Zn2MnNbO6 (space group P1) | r2SCAN+rVV10 | enthalpy of formation -2.21 eV/atom
Cd3ZnPt4Hf4 (space group P-1) | r²SCAN | enthalpy of formation -0.80 eV/atom
Ca9TeSe2C9 (space group P-62m) | rSCAN | enthalpy of formation -0.75 eV/atom
Pt2TaMg (space group P4/mmm) | r2SCAN+SOC (remark: doubtful: it includes the strain energy of another functional's geometry) | enthalpy of formation -0.77 eV/atom
ZnPdYb (space group Pnma) | HSE (remark: doubtful: it includes the strain energy of another functional's geometry) | enthalpy of formation -0.68 eV/atom
Pd4SiP (space group I41/amd) | GGA-PBEsol | enthalpy of formation -0.57 eV/atom
Hg8CdZnS4Se6 (space group C222) | SevenNet-l3i5+D3(BJ) (machine-learned potential) | enthalpy of formation -0.30 eV/atom
Ru3Cr (space group Pmmn) | r²SCAN | enthalpy of formation 0.09 eV/atom
Ni6Au5PdCo2 (space group C2) | r²SCAN (remark: doubtful: it includes the strain energy of another functional's geometry) | enthalpy of formation 0.12 eV/atom
Sn2Pb4S3Se3 (space group Cm) | r²SCAN | enthalpy of formation -0.59 eV/atom
CoAsO4 (space group C2/m), 2D form, 1 layer | r²SCAN (remark: doubtful: it includes the strain energy of another functional's geometry) | enthalpy of formation -1.28 eV/atom
CsSrCl3 (space group P4/mbm) | r²SCAN | enthalpy of formation -2.64 eV/atom
BaZn2Sb2 (space group P4/nmm) | BLYP (remark: doubtful: it includes the strain energy of another functional's geometry) | enthalpy of formation -0.44 eV/atom
PdCoV2 (space group P4/mmm) | LDA (remark: doubtful: it includes the strain energy of another functional's geometry) | enthalpy of formation -0.21 eV/atom
Y2CaTe3 (space group Immm) | GGA-PBEsol | enthalpy of formation -1.46 eV/atom
GaInAs2 (space group Cmmm) | r²SCAN | enthalpy of formation -0.33 eV/atom
ZrTeHI (space group R3m), 2D form, 1 layer | r2SCAN-L (remark: doubtful: it includes the strain energy of another functional's geometry) | enthalpy of formation -0.95 eV/atom
YAgS2 (space group P2/m) | r²SCAN | enthalpy of formation -1.58 eV/atom
CsK2OCl (space group P4/mbm) | GGA-PBEsol | enthalpy of formation -1.41 eV/atom
Ti3Mo2Co (space group P4/mmm) | GGA-PBEsol | enthalpy of formation -0.19 eV/atom
ZnIr2Cr (space group P4/mmm) | LDA (remark: doubtful: it includes the strain energy of another functional's geometry) | enthalpy of formation -0.22 eV/atom
BiSbSe2Te (space group P21/m), 2D form, 1 layer | r2SCAN+D3(BJ) | enthalpy of formation -0.21 eV/atom
Ta2TiNb3Pt2 (space group C2) | vdW-DF-C09 (remark: doubtful: it includes the strain energy of another functional's geometry) | enthalpy of formation -0.48 eV/atom
Mn2ScC2 (space group Fddd) | GGA-PBEsol | enthalpy of formation -0.43 eV/atom